Ge₅SiP₆, 2D form; DFT-PBEsol; ionisation energy: 5.7 eV
KCl, (110) slab, ~11 Å thick; DFT-PBE; ionisation energy: 5.8 eV
PdPtSe2S2 (P-1), sheet, 1 layer; rev-vdW-DF2; ionisation energy: 5.5 eV
Bi₂Te₂S, 2D form; PBE+D3(BJ); ionisation energy: 5.7 eV
In₃As₂Sb (P3m1), (112̄0) surface plane, 4.4 Å thick; DFT-PBEsol; ionisation energy: 5.0 eV
wurtzite CdO, (101̄0) surface plane, 15.7 Å thick; hybrid DFT (HSE06); ionisation energy: 6.4 eV
SnO₂ (P3₁21), (0001) surface plane, 8.5 Å thick; DFT-PBE; ionisation energy: 7.5 eV [measured: SnO2 (P42/mnm): ionisation energy = 7.9 eV (valence band maximum relative to vacuum)]
zinc-blende AlN, (110) surface plane, 9.3 Å thick; hybrid DFT (HSE06); ionisation energy: 6.6 eV [measured: AlN (P63mc): ionisation energy = 9.5 eV (air-exposed epitaxial film, unchanged after sputter and anneal, synchrotron ARUPS)]
Ga₂Al₃As₄Sb (R3m), (112̄0) surface plane, 4.1 Å thick; DFT (r2SCAN); ionisation energy: 5.6 eV
Pb₂SeTe (P4mm), (110) surface plane, 12.7 Å thick; DFT-PBEsol; ionisation energy: 4.5 eV
Y₂Sc₃AlN₆ (C2/m), (010) surface plane, 9.7 Å thick; DFT-PBE; ionisation energy: 2.8 eV
zinc-blende AlP (F4̄3m), (110) surface plane, 7.7 Å thick; r2SCAN+D3(BJ); ionisation energy: 6.1 eV